CsZnSbTe3 [Cmcm, orthorhombic]
functional: r²SCAN+rVV10
volume: 35 A^3/atom

TlPbCeBr6 [P-31c, trigonal]
functional: r²SCAN+U
average net Bader charge per Tl atom: 0.75 e
average net Bader charge per Pb atom: 1.22 e
average net Bader charge per Ce atom: 1.99 e
average net Bader charge per Br atom: -0.66 e

CeRu3B2 [P6/mmm, hexagonal]
functional: r2SCAN meta-GGA
interband ε_2 at 0.5 eV: 50
interband ε_2 at 0.75 eV: 47
interband ε_2 at 1 eV: 42
interband ε_2 at 1.25 eV: 44
interband ε_2 at 1.5 eV: 26
interband ε_2 at 2 eV: 26

DyNiAl [P-62m, hexagonal]
functional: r2SCAN meta-GGA
interband ε_2 at 3 eV: 13
interband ε_2 at 5 eV: 6.9

Mg4RhIrSn2 [P-6m2, hexagonal]
functional: r2SCAN meta-GGA
shear elastic modulus: 46.3 GPa
E: 120 GPa
ν: 0.29
crystallographic density D_x: 6.82 g/cm^3
inverse volume compressibility: 92.1 GPa
elastic anisotropy index Aᵁ: 0.33

Ti9In2Ga [P4/mmm, tetragonal]
functional: r2SCAN meta-GGA
elastic tensor component C11: 111 GPa
elastic tensor component C12: 103 GPa
elastic tensor component C13: 91.3 GPa
elastic tensor component C33: 119 GPa
elastic tensor component C44: 84.8 GPa
elastic tensor component C66: 81.8 GPa

BaHfH6 [P2/c]
functional: r²SCAN shifted to the HSE06 gap
real part of the refractive index for E ∥ b at 589 nm: 2.19
refractive index at 589 nm for light polarized almost perpendicular to the bc plane: 2.29
RI at 589 nm (5° from the c axis): 2.36

Fr2HF [I41/amd, tetragonal]
functional: r²SCAN+rVV10
electron effective mass in the ab plane: 0.54 m0
effective mass of electrons along the crystallographic c axis: 1.0 m0

ScNi2Ge2Si [I4/mmm]
functional: r2SCAN meta-GGA
shear elastic modulus: 61.6 GPa
E: 160 GPa
ν: 0.30
crystallographic density D_x: 6.19 g/cm^3
inverse volume compressibility: 131 GPa
elastic anisotropy index Aᵁ: 0.41

ScSb [Pm-3m]
functional: r2SCAN meta-GGA
average Bader volume per Sc atom: 13.0 Å³
average Bader volume per Sb atom: 34.5 Å³

AgAlBrCl3 [P1, triclinic]
functional: r²SCAN+rVV10
energy above the ground-state hull: 49 meV/atom
cohesive energy: 3.39 eV/atom
crystallographic density D_x: 3.21 g/cm^3

Ni2Al [Pnma]
functional: r2SCAN meta-GGA
volume: 11 A^3/atom